DFT results

compound & space group & system & method & remark & result \\
\hline
Sr2TmTaO6 & No. 44 & gap: G0W0, wavelength: 193, thickness: 500 & G0W0 from r2SCAN & 4f levels left out & calculated target G0W0 bandgap for the scissors-shifted spectrum 5.81 eV \\
pyrochlore Mn2In2O7 & - & gap: G0W0, wavelength: 589, thickness: 30 & G0W0 from r2SCAN & by VASP & calculated target G0W0 bandgap for the scissors-shifted spectrum 2.17 eV \\
MgCd4Te5 & No. 82 & - & G0W0 from r2SCAN & - & calculated target G0W0 bandgap for the scissors-shifted spectrum 2.24 eV; calculated fundamental band gap from G₀W₀ 2.24 eV \\
KSi3As3 & No. 55 & - & G0W0 from r2SCAN & - & calculated target G0W0 bandgap for the scissors-shifted spectrum 2.39 eV; calculated fundamental band gap from G₀W₀ 2.39 eV \\
CoSeCl & No. 12 & gap: G0W0, wavelength: 193, thickness: 500 & G0W0 from r2SCAN & - & calculated target G0W0 bandgap for the scissors-shifted spectrum 1.42 eV \\
Ba2SrSb2 & No. 14 & - & G0W0 from r2SCAN & - & calculated target G0W0 bandgap for the scissors-shifted spectrum 2.10 eV; calculated fundamental band gap from G₀W₀ 2.10 eV \\
NaSi2N3 & No. 36 & - & G0W0 from r2SCAN & - & calculated target G0W0 bandgap for the scissors-shifted spectrum 6.56 eV; calculated fundamental band gap from G₀W₀ 6.56 eV \\
Mg2ZnS3 & No. 36 & - & G0W0 from r2SCAN & - & calculated target G0W0 bandgap for the scissors-shifted spectrum 4.97 eV; calculated fundamental band gap from G₀W₀ 4.97 eV \\